Computed values

CdHgTe2 [P3m1], Al substituting for Hg, 25% Al by PBE -> lattice parameter a 4.698 Å, lattice constant c 7.573 Å, mean distance between the dopant and its 4 nearest neighbours 2.704 Å, relative variation of the volume per atom -0.276 %
orthorhombic ThPd [Pnma, orthorhombic], Au incorporated on the Pd sublattice (AuPd), substitution level 1/16 by r2SCAN -> lattice parameter a 7.313 Å, b-axis length 4.576 Å, lattice constant c 5.867 Å, mean distance between the dopant and its 9 nearest neighbours 3.089 Å, relative variation of the volume per atom 0.480 %
orthorhombic Al2SiO5 [Cmcm, orthorhombic] by PBEsol -> lattice parameter a 3.568 Å, b-axis length 9.243 Å, lattice constant c 9.123 Å, volumetric mass density 3.577 g cm⁻³, avg. NN distance rNN 1.790 Å, shortest interatomic distance 1.702 Å; vs lab value: Al2SiO5 (andalusite, Pnnm): density 3.2 g/cm³ (293 K)
YAlO3 [R32], Ge substituting for Al, 1 in 8 by r2SCAN -> lattice parameter a 5.394 Å, lattice constant c 13.76 Å, mean distance between the dopant and its 6 nearest neighbours 2.119 Å, relative variation of the volume per atom 1.627 %
PdNiInSb, (100) thin film, thickness t ≈ 7 Å (ordered-cell indices) by PBEsol -> lattice parameter a 6.209 Å, b-axis length 6.292 Å, avg. NN distance rNN 2.542 Å, out-of-plane distance between the outermost atoms 5.864 Å
rhombohedral ordered PbSe0.2Te0.8 [R-3m, rhombohedral] by PBEsol -> lattice parameter a 4.503 Å, lattice constant c 55.10 Å
orthorhombic FeNiB [Amm2, orthorhombic], Cu incorporated on the Ni sublattice (CuNi) (site 2 of 3), substitution level 1/8 by PBE -> lattice parameter a 4.231 Å, b-axis length 7.135 Å, lattice constant c 7.122 Å, mean distance between the dopant and its 15 nearest neighbours 2.496 Å, relative variation of the volume per atom 0.547 %
trigonal ordered CdS0.75Se0.25 [P3m1, trigonal] by PBEsol -> lattice parameter a 4.172 Å, lattice constant c 13.61 Å